- Σ17 (223)[1-10] symmetric tilt grain boundary in rock-salt HfN: PBEsol + spin-orbit coupling + Landauer transport (remark: the same calculation in r2SCAN missed its lab check on pure metals' clean boundaries; a lower structure may exist) specific resistance 2.93 fΩ m², mean electron reflection probability 77.2 %, Landauer conductance per area 0.2639 ×10¹⁵ S/m²
- amorphous SiO2 with 4.1×10¹⁴ OH/cm², reaction Mo(CO)6 → Mo(CO)5* + CO at a full inhibitor layer of HCOOH (bound by HCOOH + OH* → CHO2* + H2O; 4.1 per nm²), 10 Pa gas pressure, 1.45 nm² cell: transition-state theory on rev-vdW-DF2//r2SCAN+rVV10 (remark: not checked against measurements; an unconfirmed saddle; one patch of a glass that a learned potential made; the slab has a lower form; with estimated vibrations) log10 of the rate constant of the reaction from the adsorbed state in s⁻¹ (250 °C) -1.4
- a shorted capacitor of wurtzite Al0.75Sc0.25N (0001) between Cr(111) electrodes, 8 cation planes thick, ordered alloy with zigzag chains of the rarer cation, bcc Cr strained to fit the film, abrupt single-domain model: PBEsol on r2SCAN+rVV10 geometries (remark: not checked against measurements; the electrode is strained by up to 7.1%; an electrode reconstructed; sensitive to spin) out-of-plane electric field in the film (negative if it opposes the polarization) 0.3 MV/cm
- reaction SiI* → I* + Si* on Si-terminated MnP-type RhSi(011) (axes b < a < c): rev-vdW-DF2 Si-I distance in the transition state (breaking bond) 2.67 Å, magnitude of the transition state's imaginary frequency (rigid slab) 23 cm-1, net Bader charge on the adsorbate in the transition state 0.26 e, zero-point correction to the forward barrier -0.01 eV
- pair of neutral Ar and Mo atoms in vacuum, lowest state identified, spin-unrestricted SCF: scalar-relativistic ωB97M-V (remark: unlike r2SCAN's) net number of unpaired spins (0.3 Å apart) 4, net number of unpaired spins (1.2 Å apart) 2, net number of unpaired spins (2 Å apart) 4
- a free-standing (111) film of 5 cation layers cut from polar orthorhombic (Pca21) ZrO2, polar axis c, with 1 × (O replaced by 2 F) on each face per 46 Å² cell: LDA on r2SCAN+rVV10 geometries (remark: not checked against measurements) energy of the crystal that it was cut from relative to the bulk monoclinic (P21/c) phase 40.1 meV per cation
- Si–N bond cleavage by aqueous OH⁻ in the silicon nitride cluster model Si(OH)2F-NHSiH3, 3 additional explicit water molecules, 1 M etchant, associative mechanism: ωB97M-V/C-PCM//B3LYP-D4 (remark: this method missed its lab check) Gibbs energy of the reactant complex relative to the separated reactants (25 °C) -22.8 kJ/mol, Gibbs energy of the first transition state relative to the separated reactants (Si-O forms and 2 H transfers, 25 °C) 19.2 kJ/mol, Gibbs energy of the first intermediate relative to the separated reactants (adduct, 25 °C) -23.8 kJ/mol, Gibbs energy of the second transition state relative to the separated reactants (H transfer, 25 °C) 13.3 kJ/mol, Gibbs energy of the second intermediate relative to the separated reactants (adduct, 25 °C) 8.3 kJ/mol, Gibbs energy of the third intermediate relative to the separated reactants (adduct, 25 °C) -6.1 kJ/mol
- reaction Ru(cymene)(chd)(g) + (CH3)3CNH2(g) → Ru(s) + C6H6(g) + 13/2 C2H4(g) + HCN(g), chd: 1,3-cyclohexadiene, cymene: p-cymene: rev-vdW-DF2 (remark: this method missed its lab check, putting depositions too far uphill) electronic reaction energy 6.40 eV, reaction free energy with each gas at 1 bar (200 °C) 0.61 eV, reaction free energy with each gas at 1 bar (300 °C) -0.46 eV, reaction free energy with each gas at 1 bar (400 °C) -1.52 eV
- the aqueous cleavage of the Ge-O bond of Ge(OH)3-OSiH3 (a cluster model of SiGe's oxide) by HF, 3 further explicit waters, etchant at 1 mol/L, associative path: ωB97M-V/C-PCM//B3LYP-D4 (remark: this method missed its lab check; the change with temperature is unreliable) log10 of the Eyring rate per bond in s⁻¹ (80 °C, 1 mol/L of etchant) 5.5
- a-InGaZnO4 at a low density of 5.24 g/cm³, O atom (of a hydroxyl; neighbours Ga at 1.93 Å (which has 4 O), In at 2.36 Å (6 O), Zn at 2.44 Å (5 O); H at 0.967 Å; 0.97 Å from the defect) at interstitial H (charge +1; as a hydroxyl; nearest metals Ga at 2.5 Å, Zn at 2.7 Å, In at 2.9 Å, Ga at 3.0 Å and In at 3.0 Å): r2SCAN ΔSCF (remark: a learned potential made the glass; without the cell's charged background, about 0.2 eV higher per unit of positive charge) core-level O 1s binding-energy shift (relative to its element's mean in the defect-free film) 2.03 eV
- RhTi2 (I4/mmm): RPBE (remark: not checked against measurements) ballistic conductance per area (across the (001) plane) 0.404 ×10¹⁵ S/m², ballistic conductance per area (across the (100) plane) 0.571 ×10¹⁵ S/m², ballistic conductance per area (across the (110) plane) 0.497 ×10¹⁵ S/m², ballistic conductance per area (across the (101) plane) 0.552 ×10¹⁵ S/m², ballistic conductance per area (across the (111) plane) 0.501 ×10¹⁵ S/m², ballistic conductance per area (mean over all planes) 0.492 ×10¹⁵ S/m²
- clean Cu(111) surface, reaction HfCp(NMe2)3 → C11H22HfN3* + H* (by C-H scission; HfCp(NMe2)3 = (cyclopentadienyl)tris(dimethylamido)hafnium) at a full inhibitor layer of CF3COOH (bound by CF3COOH → C2O2F3* + ½ H2; 6.1 per nm²), less one molecule per cell,, 1.48 nm² surface unit cell: optB88-vdW//r2SCAN+rVV10 (remark: not checked against measurements; an unconfirmed saddle; the inhibitors move aside, over an unknown barrier) transition-state energy (relative to the separated reactants) -0.34 eV, shift of the transition-state energy by the inhibitor (inhibited less uninhibited surface, each at its best site) 0.19 eV
- aqueous reaction between Si(OH)3(OBF(OH)) and H3PO4 that yields P(O)(OH)2(OBF(OH)) plus Si(OH)4, 1 M undissociated species in pure water, implicit solvent only: ωB97M-V/SMD//B3LYP-D4 (remark: checked against only a few measurements) Gibbs energy of reaction at 25 °C 7.8 kJ/mol, electronic energy of reaction 10.2 kJ/mol
- clean m-HfO2(-111) surface with an adsorbed Mn_2 cluster, most stable cluster geometry obtained, surface reaction not included: HSE06+D3(BJ)//r2SCAN+rVV10 (remark: the same calculation in r2SCAN+rVV10 missed its lab check) binding energy per atom against free atoms (positive if bound) 1.44 eV
- gaseous [ZnMe(OH)]2: PBE0-D3(BJ) Zn-C distance (centre to ligand) 1.931 Å, Zn-O distance (centre to ligand) 1.942 Å, intrinsic atomic orbital charge on the central Zn 1.34 e, Bader charge on the central Zn 1.07 e, distance between the two central atoms 3.005 Å
- beta-Si3N4 (P63/m), B on Si's site next to C on Si's site, charge 0, C1 symmetry, local vibrational mode: the 3rd highest of 5, in a phonon gap: r2SCAN (remark: its lab check passed, but had no case like this) harmonic wavenumber 825 cm-1, harmonic wavenumber (¹⁰B in place of ¹¹B at the defect's B) 829 cm-1
- gas-phase dissociative ionization e⁻ + Si(OMe)3 → Si(OMe)2 + OCH3⁺ (rearranged) + 2 e⁻: r2SCAN-D4//ωB97X-D3(BJ) (remark: not checked against measurements) thermochemical threshold energy at 0 K 10.32 eV
- gaseous As(SiMe3)Cl2⁻, doublet, anion of: dichloro(trimethylsilyl)arsine: ωB97X-D3(BJ) zero-point energy 3.103 eV
- gas-phase dissociation AlH2(NEt2) → AlH2 + NEt2: CCSD(T)//ωB97X-D3(BJ) (remark: not checked against measurements) bond dissociation energy at 0 K 4.08 eV
- C2H6 adsorbed on W(110), with half a layer of O in threefold hollows (2×1), coverage 0.88 per nm², intact: r2SCAN+rVV10 deformation energy of the surface 0.00 eV, deformation energy of the adsorbate 0.01 eV, interaction energy of the deformed adsorbate and surface -0.33 eV, nonlocal dispersion term of the adsorption energy -0.23 eV
- RuCp2 adsorbed on hydroxylated anatase TiO2(001), with 4.7 terminal OH per nm², coverage 0.78 per nm², intact: rev-vdW-DF2//r2SCAN+rVV10 (remark: not checked against measurements; the real surface's reconstruction is left out) adsorption energy (negative if bound) -0.67 eV
- wurtzite AlN (P63mc), B on Al's site, charge +1, spin 1/2, about Cs symmetry, nucleus: N with 1 B at 1.53 Å and 3 Al at 1.95 to 1.99 Å, 3.18 Å from the atom with the most spin: DD-PBE0 on HSE06 geometries isotropic ¹⁴N hyperfine coupling a 1.51 MHz, axial ¹⁴N hyperfine coupling b (A∥ = a + 2b) 1.16 MHz, quadrupole coupling eQVzz/h of ¹⁴N -1.25 MHz, net spin on the atom (in its Voronoi cell) 0.019 electrons
- Si(111)(2×2) + 1.3 H/nm², adsorbed on the bare adatom–rest-atom surface, surface unit cell of 1.53 nm²: r2SCAN+rVV10 (remark: this method missed its lab check on level shifts) shift of the vacuum level from the unmodified surface (against the potential deep in the slab) -0.08 eV
- a-In–Ga–Zn–O with cation ratio In:Ga:Zn = 2:1:2, In atom (bonded to 5 O; 3.43 Å from the defect) at an O vacancy holding two H (charge 0; as two H on metals; the missing O was bonded to 2 In, 1 Ga and 1 Zn; nearest metals Zn at 1.9 Å, In at 2.2 Å, Ga at 2.3 Å, In at 2.6 Å and Zn at 3.1 Å): r2SCAN (remark: such values missed their lab check, which had only other elements; a learned potential made the glass; includes a lasting rearrangement of the glass) quadrupole coupling C_Q of ¹¹⁵In 307 MHz, field-gradient asymmetry η 0.48